Computed values

EuSnF7 in P21 / r2SCAN / E_VBM − E_VBM(opposite spin) 1.10 eV / width of the fully spin-polarized energy window above the CBM 3.74 eV
tetragonal Cs2CuMnI6 in I4/mmm / r2SCAN+U+rVV10 / E_VBM − E_VBM(opposite spin) 0.03 eV / width of the fully spin-polarized energy window above the CBM 1.71 eV
monoclinic Cs3Rb2OsO6 in C2/m / r2SCAN / E_VBM − E_VBM(opposite spin) 1.48 eV / width of the fully spin-polarized energy window above the CBM 0.19 eV
(NH4)2CrF5·6H2O in P-3c1 / r2SCAN+U+rVV10 / E_VBM − E_VBM(opposite spin) 1.34 eV / width of the fully spin-polarized energy window above the CBM 0.39 eV
Ce2Zr2O7 in Fd-3m / r2SCAN+U / E_VBM − E_VBM(opposite spin) 2.61 eV / width of the fully spin-polarized energy window above the CBM 0.03 eV
orthorhombic Ce3O4Br in Cmcm / r2SCAN+U / E_VBM − E_VBM(opposite spin) 3.01 eV / width of the fully spin-polarized energy window above the CBM 0.28 eV
TiVMo2O6 in R3 / r2SCAN+U / E_VBM − E_VBM(opposite spin) 0.82 eV / width of the fully spin-polarized energy window above the CBM 0.21 eV
monoclinic CsNpSnSe3 in P2_1/m / r2SCAN+rVV10 / E_VBM − E_VBM(opposite spin) 0.93 eV / width of the fully spin-polarized energy window above the CBM 0.06 eV
monoclinic NaSrAmWO6 in Cm / r2SCAN / E_VBM − E_VBM(opposite spin) 1.57 eV / width of the fully spin-polarized energy window above the CBM 1.62 eV
monoclinic In3NpCl7 in Cm / r2SCAN+U / E_VBM − E_VBM(opposite spin) 0.16 eV / width of the fully spin-polarized energy window above the CBM 0.90 eV
Tutton salt K2Cu(SO4)2·6H2O / r2SCAN+U / E_VBM − E_VBM(opposite spin) 0.30 eV / width of the fully spin-polarized energy window above the CBM 2.74 eV
triclinic Tb6IrBr10 in P-1 / r2SCAN+rVV10 / E_VBM − E_VBM(opposite spin) 0.07 eV / width of the fully spin-polarized energy window above the CBM 0.83 eV
triclinic CuMn5(PO4)6 in P1 / r2SCAN+U / E_VBM − E_VBM(opposite spin) 0.10 eV / width of the fully spin-polarized energy window above the CBM 0.98 eV
triclinic AmCl5 in P-1 / r2SCAN+rVV10 / E_VBM − E_VBM(opposite spin) 0.91 eV / width of the fully spin-polarized energy window above the CBM 1.78 eV
cubic Ce2Hf2O7 in Fd-3m / r2SCAN+U / E_VBM − E_VBM(opposite spin) 2.50 eV / width of the fully spin-polarized energy window above the CBM 0.50 eV
PaNpVO6 in P-31c / r2SCAN+U / E_VBM − E_VBM(opposite spin) 1.63 eV / width of the fully spin-polarized energy window above the CBM 0.92 eV